DFT results

Crystal & Symmetry & System & Theory & Remark & Result \\
\hline
Sc3Pd2Mg & P4/mmm & on the lattice of Sc3Pd2Zn & PBEsol+SOC & doubtful: the average over energy may be far from the value at the Fermi level itself, and can even change the other way & average DOS within approximately ±0.2 eV of the Fermi level 0.707 states/eV per atom \\
LaGaAl₃ & I4mm & - & r2SCAN & - & average DOS within approximately ±0.2 eV of the Fermi level 0.479 states/eV per atom; polarization-averaged intraband plasma energy 5.110 eV; ωp (basal plane) 4.763 eV; intraband plasma energy for polarisation parallel to the c axis 5.740 eV; direction-averaged ρλ 13.48 10⁻¹⁶ Ω m²; bulk resistivity × MFP, basal plane 15.77 10⁻¹⁶ Ω m² \\